We ran HSE06 ΔSCF on r2SCAN geometries on an In atom (with a share of the trapped electrons; neighbours O at 2.13, 2.21, 2.25, 2.55 and 2.56 Å; nearest metal Ga at 2.62 Å; 2.05 Å from the defect) at an O vacancy holding one H (charge -1; as H on metal; the missing O was bonded to 1 In, 1 Ga and 2 Zn; nearest metals Zn at 1.8 Å, In at 2.0 Å, Ga at 2.2 Å, Zn at 2.3 Å and In at 3.4 Å) in a-InGaZnO₄ model prepared by cooling at 270 K/ps (remark: not checked against measurements; a learned potential made the glass; it may ionize in a larger cell; metals trap two of the electrons, and in HSE06 such forms are almost never as stable as charge +1; includes a lasting rearrangement of the glass; without the cell's charged background, about 0.2 eV higher per unit of positive charge) and found that its ΔBE(In 3d) relative to the In mean in the defect-free film is -0.68 eV.